Computed values

PBEsol run on ordered Si0.5Ge2.5N4 (Pm, monoclinic) finished: mixing enthalpy with respect to P63/m Si3N4 and P63/m Ge3N4 = 8.893 meV per atom